{"formula": "initially bare Si(100), with buckled dimers (p(2×2)), after adding 13.5 F per nm²", "case": "one impact of a neutral 25 eV Kr atom, incident along the normal, on a line that passes 0.72 Å from F 1.0 Å above the top and 1.81 Å from Si 0.2 Å below the top, slab at 0 K", "xc": "r2SCAN+rVV10 on r2SCAN geometries", "remark": "not checked against measurements; a longer run might end differently; one trajectory, not a mean", "total-energy difference, final state (relaxed slab, departed species at rest) minus initial state (undisturbed slab, free projectile) [eV]": 1.75}
{"formula": "reconstructed amorphous SiO2 with F", "case": "one impact of a neutral 25 eV Kr atom, at normal incidence, lateral offsets 0.56 Å from F (1.4 Å down from the top) and 0.92 Å from Si (2.3 Å down from the top), surface at 0 K", "xc": "r2SCAN+rVV10 on r2SCAN geometries", "remark": "not checked against measurements; the slab is thin for this impact; one trajectory, not a mean; a learned potential made the glass", "total-energy difference, final state (relaxed slab, departed species at rest) minus initial state (undisturbed slab, free projectile) [eV]": 3.92}
{"formula": "(0001) surface of β-Si3N4 bearing 6.0 NH2 and 6.0 NH per nm², with 6.0 NH2 per nm² replaced by Cl", "case": "one impact of a neutral 50 eV Ar atom, incident at 0° to the surface normal, trajectory 0.08 Å from H (height 0.7 Å above the top) and 0.49 Å from N (depth 0.1 Å below the top), 0 K slab", "xc": "RPBE on r2SCAN geometries", "remark": "not checked against measurements; a longer run might end differently; one trajectory, not a mean", "total-energy difference, final state (relaxed slab, departed species at rest) minus initial state (undisturbed slab, free projectile) [eV]": 9.32}
{"formula": "hydroxylated monoclinic HfO2(001) with 7.6 bridging OH per nm²", "case": "one impact of a neutral 25 eV Ar atom, incident along the normal, aimed at a point 0.1 Å from the highest Hf atom, on a line that passes 1.83 Å from O at the top and 1.78 Å from O 0.3 Å below the top, slab at 0 K", "xc": "DFT-r2SCAN", "remark": "not checked against measurements; one trajectory, not a mean; too near zero to tell its sign", "total-energy difference, final state (relaxed slab, departed species at rest) minus initial state (undisturbed slab, free projectile) [eV]": 0.02}
{"formula": "hydroxylated α-Al2O3(0001) with 15.3 bridging OH per nm²", "case": "one impact of a neutral 50 eV Ar atom, normal incidence, impact parameter 1.44 Å to H (0.8 Å above the top) and 0.95 Å to O (at the top), slab at 0 K", "xc": "r2SCAN+rVV10 on r2SCAN geometries", "remark": "not checked against measurements; a longer run might end differently; one trajectory, not a mean", "total-energy difference, final state (relaxed slab, departed species at rest) minus initial state (undisturbed slab, free projectile) [eV]": 4.33}